crystal	space group	system	theory	result	measured
LiFePO4	Pnma	on the r2SCAN+U structure	HISS	calculated energy band gap 5.70 eV	-
calcite-type ZnCO3	-	-	PBE+D3, Reuss's bound, as under hydrostatic pressure	compression modulus 119 GPa	bulk modulus 124 GPa